Computed values

Within DFT (r2SCAN), a Zn atom (neighbours O at 1.96, 1.99, 2.02 and 2.04 Å; nearest metal In at 2.99 Å; 2.67 Å from the defect) at interstitial H (charge +1; as a hydroxyl; nearest metals Zn at 2.4 Å, Zn at 2.5 Å, Zn at 2.7 Å, In at 3.1 Å and Ga at 3.4 Å) in low-density amorphous structure of InGaZnO4 at 5.53 grams per cubic centimetre (remark: not checked against measurements; a learned potential made the glass; includes a lasting rearrangement of the glass; without the cell's charged background, about 0.2 eV higher per unit of positive charge; with the core hole its sign may differ) is found to have an initial-state Zn 1s binding-energy shift (relative to its element's mean in the defect-free film) of 0.05 eV and an initial-state Zn 1s binding-energy shift (relative to the same atom without the defect) of -0.22 eV.